Computed values

* interstitial hydrogen in amorphous indium gallium zinc oxide (In:Ga:Zn = 10:1:1), mean over sites: HSE06 hybrid DFT (remark: a learned potential made the glass; not checked against measurements; the RPA puts such levels lower in energy) (+1/-1) transition level below the conduction band minimum (only hydride configurations counted for charge -1) -1.33 eV